According to hybrid DFT (HSE06), a Si vacancy near the interface of Si2N2O on Si(001) (3.5 Å into the Si from interface 1, at a site bonded to 4 Si) (remark: one site in one model; a nearby site is lower; a lower state of another sort isn't counted; a broken-symmetry spin state; this method missed its lab check) has a transition level above valence band of Si (0/-1) of 0.75 eV, a transition level below conduction band of Si (0/-1) of 0.37 eV, a transition level above valence band of amorphous Si2N2O (0/-1) of 2.24 eV, a transition level below conduction band of amorphous Si2N2O (0/-1) of 2.76 eV, a transition level above valence band of Si (-1/-2) of 1.10 eV and a transition level below conduction band of Si (-1/-2) of 0.02 eV.

At the hybrid DFT (HSE06) level, near-interface H interstitial in SiO2/Si(001) (depth of 2.7 Å in amorphous SiO2 from interface 1, 1 O neighbor(s) in charge state +1, 1 Si neighbor(s) in charge state -1) (remark: one site in one model; its depth differs with its charge; this method missed its lab check) shows a transition level above valence band of Si (+1/-1) of 1.02 eV, a transition level below conduction band of Si (+1/-1) of 0.11 eV, a transition level above valence band of amorphous SiO2 (+1/-1) of 4.66 eV and a transition level below conduction band of amorphous SiO2 (+1/-1) of 2.81 eV.

According to hybrid DFT (HSE06), an O vacancy near the interface of HfO2/SiO2 on Si(001) (model 2) (d = 3.1 Å on the amorphous HfO2 side of interface 3 (second SiO2/HfO2 interface), coordinated by 3 Hf) (remark: one site in one model; a nearby site is lower; a lower state of another sort isn't counted; includes a wider rearrangement of the stack; not converged with the cell's size; a lower structure may be missing; this method missed its lab check) has a transition level above valence band of Si (+2/+1) of 0.66 eV, a transition level below conduction band of Si (+2/+1) of 0.46 eV, a transition level above valence band of amorphous HfO2 (+2/+1) of 3.63 eV, a transition level below conduction band of amorphous HfO2 (+2/+1) of 1.92 eV, a transition level above valence band of amorphous SiO2 (+2/+1) of 4.25 eV and a transition level below conduction band of amorphous SiO2 (+2/+1) of 3.22 eV.

According to HISS, interstitial O near the interface of Hf0.5Zr0.5O2/SiO2 on Si(001) (0.1 Å into the Si from interface 4 (lower Si(001) face against SiO2), q=0 bonding 2 Si, q=-2 bonding 2 Si) (remark: one site in one model; one charge is only metastable; the defect moves or rebonds away from this site; not converged with the cell's size; its depth differs with its charge; the same calculation in HSE06 missed its lab check) has a transition level above valence band of Si (0/-2) of 2.31 eV and a transition level above valence band of Si (-1/-2) of 2.17 eV.

At the HISS level, a regular Si-Si bond with added NH near the interface of Si4O5N2 on Si(001) (0.1 Å deep in a-Si4O5N2, measured from interface 2) (remark: one site in one model; one charge is only metastable; a lower structure may be missing; the passivant doesn't stay bonded at the defect; the defect moves or rebonds away from this site; the same calculation in HSE06 missed its lab check) shows a transition level above valence band of Si (+2/0) of -0.42 eV and a transition level above valence band of Si (+1/0) of -1.21 eV.